Simulation summary

| formula | system | theory | remark | result |
|---|---|---|---|---|
| the reaction EtCpH* → (EtCp)* + H* on Ir(100) | EtCpH: 1-ethylcyclopentadiene | r2SCAN+rVV10//rev-vdW-DF2 | the same calculation in rev-vdW-DF2 missed its lab check | activation barrier relative to the adsorbed reactant 0.28 eV; TS energy vs. gas-phase reactant -3.29 eV |
| the reaction Rh(acac)3* → Rh(acac)2* + acac* on Rh(111) precovered with 1.3 acac per nm² | 1.57 nm² cell, acac: acetylacetonate | r2SCAN+rVV10//rev-vdW-DF2 | the same calculation in rev-vdW-DF2 missed its lab check on clean surfaces' barriers; the energy of spin polarization is rev-vdW-DF2's; DFT didn't follow the whole path; the slab's lower magnetic state isn't used; further bonds break past the saddle | activation barrier relative to the adsorbed reactant 2.13 eV |